Relaxed structures from a DFT study of Ta on Hf's site next to interstitial H in HfO2 (Pca21)

They can include metastable forms, forms that only their symmetry keeps from distorting, and reference structures, such as a clean host or a free molecule. Many lattices were held, and may come from another functional. Learned potentials proposed many of the starting structures, and made any amorphous part.

A supercell with the defect (1 H, 31 Hf, 64 O and 1 Ta atoms, charge -3, net moment 1 μB), relaxed in r2SCAN:
97
Lattice="10.4922 0 0 0 5.0301 10.1176 5.2461 -10.0602 0" pbc="T T T"
Hf 5.436 -8.861 0.015
Hf 8.069 -6.19 0.004
Hf 10.693 -3.878 0.024
Hf 2.807 -1.179 0.021
O 4.053 -4.852 1.239
O 6.633 -0.237 1.231
O 4.039 0.202 1.216
O 6.65 -5.237 1.285
O 11.947 -5.215 1.277
O 9.311 -4.865 1.279
O 1.417 -0.178 1.286
O 9.279 0.179 1.251
O 11.175 -7.892 1.61
O 5.913 -7.888 1.848
O 8.555 -7.196 1.778
O 13.841 -7.225 1.756
O 11.184 -2.856 1.827
O 3.305 -2.188 1.816
O 5.912 -2.894 1.865
O 8.554 -2.151 1.862
Hf 7.632 1.159 2.444
Hf 7.682 -3.862 2.531
Hf 10.314 -1.167 2.531
Hf 10.366 -6.305 2.585
Hf 5.026 -6.182 2.558
Hf 12.949 -3.87 2.578
Hf 5.051 -1.154 2.56
Hf 2.455 1.199 2.552
O 3.666 0.019 3.656
O 6.454 -5.247 3.812
O 11.626 -5.14 3.818
O 9.057 -4.859 3.795
O 3.834 -4.837 3.791
O 1.125 -0.163 3.809
O 6.419 -0.117 3.794
O 9.022 0.245 3.77
O 12.211 -7.641 3.904
O 9.655 -7.365 4.18
O 7.157 -2.855 4.349
O 12.397 -2.815 4.34
O 9.762 -2.129 4.35
O 7.097 -7.885 4.364
O 14.931 -7.203 4.426
O 4.551 -2.182 4.375
Hf 8.075 -6.227 5.045
Hf 7.984 -1.107 5.029
Hf 5.395 -3.885 5.061
Hf 10.65 -3.814 5.074
Hf 2.797 -1.134 5.053
Hf 10.617 1.176 5.058
Hf 13.141 -6.401 5.251
Ta 5.787 1.471 5.37
H 11.062 -6.853 5.787
O 6.67 -5.227 6.327
O 14.548 -4.851 6.341
O 9.285 -4.844 6.298
O 11.886 -0.177 6.321
O 4.034 0.248 6.266
O 9.264 0.181 6.315
O 11.949 -5.075 6.358
O 6.611 -0.26 6.362
O 5.936 -2.88 6.904
O 11.211 -2.822 6.889
O 8.565 -2.163 6.851
O 3.345 -2.133 6.874
O 11.154 2.154 6.903
O 3.287 2.889 6.909
O 8.523 2.99 7.162
O 5.758 1.857 7.5
Hf 10.338 -6.259 7.585
Hf 15.609 -6.173 7.622
Hf 7.704 -3.846 7.574
Hf 13.009 -3.83 7.593
Hf 10.316 -1.158 7.58
Hf 5.076 -1.117 7.554
Hf 2.47 1.159 7.564
Hf 7.697 1.179 7.607
O 11.769 -5.282 8.83
O 9.108 -4.87 8.797
O 3.853 0.191 8.839
O 6.495 -5.217 8.871
O 14.387 -4.803 8.87
O 6.527 -0.278 8.889
O 11.742 -0.218 8.853
O 9.154 0.204 8.859
O 9.778 -2.198 9.341
O 7.203 -2.894 9.433
O 12.438 -2.886 9.384
O 4.563 -2.159 9.389
O 1.953 2.148 9.403
O 4.569 2.92 9.515
O 9.869 2.897 9.49
O 7.27 2.084 9.588
Hf 10.66 -3.905 10.032
Hf 13.305 -1.178 10.112
Hf 5.455 1.177 10.082
Hf 8.081 3.844 10.11

A supercell with the defect (1 H, 31 Hf, 64 O and 1 Ta atoms, charge -3, net moment 1 μB), relaxed in HSE06:
97
Lattice="10.4922 0 0 0 5.0301 10.1176 5.2461 -10.0602 0" pbc="T T T"
Hf 5.436 -8.857 0.021
Hf 8.069 -6.191 0.01
Hf 13.308 -6.212 -0.001
Hf 10.694 -3.876 0.03
Hf 2.81 -1.184 0.029
Hf 8.082 -1.189 0.002
O 4.072 -4.868 1.241
O 6.649 -0.223 1.236
O 4.056 0.185 1.218
O 6.67 -5.225 1.291
O 11.965 -5.2 1.272
O 9.327 -4.879 1.281
O 1.429 -0.167 1.288
O 9.292 0.17 1.257
O 11.184 -7.883 1.605
O 13.846 -7.235 1.748
O 5.919 -7.875 1.836
O 8.564 -7.213 1.766
O 11.192 -2.843 1.811
O 3.314 -2.201 1.805
O 5.92 -2.884 1.856
O 8.562 -2.162 1.851
Hf 7.682 -3.857 2.543
Hf 10.314 -1.172 2.538
Hf 7.633 1.163 2.458
Hf 10.363 -6.312 2.595
Hf 5.024 -6.185 2.566
Hf 12.946 -3.867 2.586
Hf 5.05 -1.158 2.57
Hf 2.45 1.202 2.558
O 3.647 0.001 3.649
O 6.437 -5.235 3.817
O 11.604 -5.12 3.805
O 9.037 -4.871 3.799
O 3.821 -4.845 3.792
O 1.109 -0.151 3.811
O 6.411 -0.109 3.798
O 9.01 0.231 3.776
O 12.2 -7.626 3.902
O 9.648 -7.366 4.18
O 7.147 -2.844 4.34
O 12.387 -2.803 4.328
O 9.753 -2.142 4.338
O 7.089 -7.874 4.352
O 14.922 -7.217 4.415
O 4.542 -2.192 4.366
Hf 7.982 -1.111 5.037
Hf 8.073 -6.231 5.054
Hf 5.392 -3.882 5.071
Hf 10.65 -3.812 5.081
Hf 2.798 -1.14 5.061
Hf 10.618 1.178 5.066
Hf 13.144 -6.414 5.261
Ta 5.792 1.476 5.372
H 11.05 -6.84 5.782
O 6.683 -5.217 6.332
O 9.299 -4.854 6.301
O 14.565 -4.862 6.347
O 11.896 -0.169 6.323
O 4.04 0.234 6.272
O 9.273 0.172 6.317
O 11.968 -5.069 6.351
O 6.617 -0.252 6.367
O 8.574 -2.173 6.839
O 5.946 -2.871 6.895
O 11.22 -2.812 6.875
O 3.357 -2.148 6.864
O 0.671 2.164 6.89
O 3.292 2.882 6.903
O 8.537 2.98 7.151
O 5.765 1.865 7.487
Hf 10.334 -6.265 7.592
Hf 15.613 -6.178 7.633
Hf 7.705 -3.841 7.583
Hf 13.011 -3.83 7.598
Hf 10.317 -1.163 7.587
Hf 5.079 -1.119 7.559
Hf 2.472 1.16 7.57
Hf 7.695 1.184 7.609
O 11.756 -5.272 8.832
O 9.099 -4.879 8.802
O 3.847 0.182 8.841
O 6.485 -5.206 8.876
O 14.377 -4.814 8.875
O 6.518 -0.268 8.897
O 11.733 -0.209 8.853
O 9.144 0.193 8.861
O 9.771 -2.208 9.329
O 7.195 -2.883 9.423
O 12.431 -2.875 9.371
O 4.556 -2.17 9.377
O 1.945 2.159 9.388
O 4.56 2.907 9.502
O 9.861 2.888 9.482
O 7.261 2.098 9.574
Hf 10.661 -3.901 10.041
Hf 5.46 1.181 10.093

A supercell with the defect (1 H, 31 Hf, 64 O and 1 Ta atoms, charge -3, net moment 1 μB), relaxed in PBEsol:
97
Lattice="10.4922 0 0 0 5.0301 10.1176 5.2461 -10.0602 0" pbc="T T T"
Hf 5.436 -8.861 0.012
Hf 8.069 -6.19 0.004
Hf 10.692 -3.878 0.023
Hf 2.808 -1.179 0.016
O 4.048 -4.851 1.244
O 6.627 -0.246 1.238
O 4.035 0.203 1.221
O 6.646 -5.24 1.289
O 11.94 -5.22 1.283
O 9.308 -4.866 1.285
O 1.413 -0.184 1.288
O 9.277 0.179 1.252
O 11.173 -7.896 1.616
O 5.91 -7.891 1.845
O 8.554 -7.193 1.784
O 13.839 -7.222 1.758
O 11.184 -2.862 1.828
O 3.306 -2.189 1.813
O 5.911 -2.897 1.861
O 8.554 -2.152 1.855
Hf 7.633 1.155 2.437
Hf 7.68 -3.862 2.531
Hf 10.312 -1.168 2.529
Hf 2.45 1.195 2.547
Hf 10.362 -6.302 2.581
Hf 5.026 -6.181 2.559
Hf 12.95 -3.874 2.575
Hf 5.048 -1.154 2.559
O 3.667 0.022 3.659
O 6.462 -5.248 3.817
O 11.638 -5.159 3.829
O 9.066 -4.859 3.799
O 3.842 -4.83 3.795
O 1.126 -0.167 3.814
O 6.411 -0.108 3.805
O 9.027 0.247 3.769
O 12.226 -7.667 3.919
O 9.671 -7.366 4.193
O 7.155 -2.85 4.342
O 12.396 -2.821 4.337
O 9.761 -2.13 4.347
O 7.1 -7.887 4.361
O 14.935 -7.196 4.422
O 4.547 -2.178 4.374
Hf 8.081 -6.228 5.046
Hf 2.791 -1.134 5.048
Hf 7.988 -1.099 5.029
Hf 5.398 -3.883 5.058
Hf 10.65 -3.818 5.071
Hf 10.616 1.179 5.056
Hf 13.14 -6.399 5.252
Ta 5.793 1.459 5.365
H 11.102 -6.853 5.773
O 6.667 -5.227 6.329
O 9.28 -4.839 6.303
O 14.541 -4.845 6.343
O 11.885 -0.178 6.326
O 9.266 0.181 6.32
O 4.037 0.261 6.261
O 11.939 -5.079 6.368
O 6.611 -0.257 6.365
O 5.934 -2.878 6.901
O 11.212 -2.823 6.885
O 8.565 -2.159 6.85
O 3.342 -2.126 6.871
O 11.152 2.155 6.901
O 3.285 2.892 6.908
O 8.518 2.992 7.161
Hf 5.07 -1.11 7.55
O 5.754 1.856 7.482
Hf 10.338 -6.257 7.581
Hf 15.606 -6.169 7.618
Hf 7.702 -3.844 7.571
Hf 13.007 -3.827 7.592
Hf 10.315 -1.159 7.579
Hf 2.465 1.161 7.563
Hf 7.695 1.178 7.61
O 11.771 -5.281 8.836
O 9.108 -4.87 8.8
O 3.853 0.195 8.843
O 6.494 -5.217 8.874
O 14.388 -4.801 8.874
O 6.525 -0.277 8.892
O 11.742 -0.219 8.859
O 9.153 0.204 8.866
O 9.777 -2.198 9.342
O 7.203 -2.895 9.433
O 12.437 -2.888 9.387
O 4.561 -2.156 9.384
O 1.95 2.146 9.403
O 4.569 2.918 9.507
O 9.867 2.898 9.485
O 7.264 2.086 9.578
Hf 10.66 -3.909 10.032
Hf 13.306 -1.177 10.11
Hf 5.454 1.175 10.083
Hf 8.082 3.845 10.105

A supercell with the defect (1 H, 31 Hf, 64 O and 1 Ta atoms, charge -3, net moment 1 μB), relaxed in RPBE:
97
Lattice="10.4922 0 0 0 5.0301 10.1176 5.2461 -10.0602 0" pbc="T T T"
Hf 5.439 -8.861 0.009
Hf 10.694 -3.877 0.016
Hf 2.807 -1.175 0.011
O 4.029 -4.833 1.235
O 6.612 -0.26 1.224
O 4.019 0.224 1.215
O 9.263 0.191 1.242
O 6.625 -5.257 1.275
O 11.924 -5.234 1.278
O 9.291 -4.845 1.274
O 1.403 -0.194 1.28
O 11.164 -7.903 1.615
O 8.54 -7.171 1.794
O 13.833 -7.211 1.77
O 3.291 -2.168 1.837
O 5.9 -7.909 1.872
O 5.897 -2.917 1.887
O 11.17 -2.878 1.852
O 8.537 -2.132 1.882
Hf 7.63 1.15 2.426
Hf 7.682 -3.868 2.519
Hf 10.315 -1.164 2.521
Hf 2.463 1.197 2.544
Hf 10.366 -6.293 2.568
Hf 5.026 -6.178 2.55
Hf 12.953 -3.876 2.571
Hf 5.051 -1.152 2.551
O 3.703 0.053 3.67
O 6.484 -5.27 3.805
O 11.658 -5.172 3.828
O 3.864 -4.812 3.783
O 9.088 -4.845 3.789
O 1.149 -0.18 3.803
O 6.433 -0.128 3.789
O 9.041 0.265 3.761
O 12.221 -7.672 3.914
O 9.663 -7.374 4.176
O 14.94 -7.18 4.448
O 7.176 -2.875 4.365
O 12.416 -2.835 4.359
O 4.568 -2.159 4.397
O 9.779 -2.109 4.368
O 1.865 2.159 4.388
Hf 8.087 -6.227 5.038
Hf 5.398 -3.89 5.045
Hf 2.799 -1.126 5.039
Hf 7.987 -1.102 5.015
Hf 10.617 1.176 5.047
Hf 10.654 -3.818 5.062
Hf 13.127 -6.415 5.258
Ta 5.77 1.469 5.368
H 11.046 -6.852 5.778
O 6.652 -5.242 6.316
O 9.267 -4.825 6.293
O 14.525 -4.84 6.328
O 6.599 -0.265 6.346
O 11.871 -0.19 6.315
O 9.248 0.198 6.309
O 4.023 0.277 6.254
O 11.923 -5.09 6.364
O 5.916 -2.896 6.922
O 11.195 -2.841 6.907
O 3.323 -2.107 6.891
O 8.548 -2.142 6.866
O 11.132 2.136 6.926
O 3.267 2.911 6.933
O 8.498 3.009 7.198
Hf 5.07 -1.114 7.545
O 5.739 1.845 7.51
Hf 10.343 -6.254 7.574
Hf 15.608 -6.166 7.61
Hf 7.701 -3.847 7.56
Hf 13.008 -3.83 7.582
Hf 10.314 -1.154 7.568
Hf 2.463 1.159 7.557
Hf 7.695 1.176 7.6
O 11.786 -5.295 8.826
O 9.12 -4.858 8.788
O 11.752 -0.232 8.849
O 3.859 0.203 8.836
O 6.509 -5.23 8.863
O 14.404 -4.785 8.862
O 6.537 -0.292 8.875
O 9.168 0.221 8.852
O 7.218 -2.91 9.449
O 12.453 -2.905 9.401
O 9.791 -2.181 9.355
O 4.578 -2.139 9.405
O 1.969 2.129 9.425
O 4.59 2.94 9.539
O 9.888 2.919 9.511
O 7.285 2.06 9.611
Hf 10.661 -3.909 10.02
Hf 8.07 -1.158 10.11
Hf 13.303 -1.177 10.104
Hf 5.451 1.172 10.074
Hf 8.082 3.843 10.096
